First-principles data

| compound | space group | case | functional | remark | result | measured |
|---|---|---|---|---|---|---|
| GaAl3N3P | Amm2 | at 6 GPa | DFT-PBEsol | without LO-TO splitting | highest Γ-point phonon frequency 635 cm^-1 | - |
| Ba3Sr | I4/mmm | - | DFT (LDA) | - | density of states N(E) averaged over approximately EF ± 0.2 eV 1.579 states/eV per atom; ⟨vF⟩ 2.725 10⁵ m/s | - |
| Ga2AlAs3 | P3m1 | - | HSE12s | - | computed band gap Eg 1.8 eV | - |
| Ge3TiO8 | Pmmm | - | DFT-r2SCAN | without LO-TO splitting | highest Γ-point phonon frequency 851 cm^-1 | - |
| 10H-ZnS | P63mc | +1.5% biaxial strain in the (11-20) plane | DFT-HSE06 | - | computed band gap Eg 3.2 eV | unstrained ZnS (zincblende, F-43m): band gap = 3.8 eV (direct) |
| Ba2SH2 | P-3m1 | - | r2SCAN+D3(BJ) | - | harmonic mean of the directional hole effective masses 0.720 m_e | - |
| Ge2AlTaO6 | R-3m | - | DFT-PBEsol | - | formation energy from the elements -2.1 eV/atom | - |
| Ta4Mo | R-3m | +1.5% uniaxial strain along [11-20] | OFR2 | - | volume 17 Å³ per atom | - |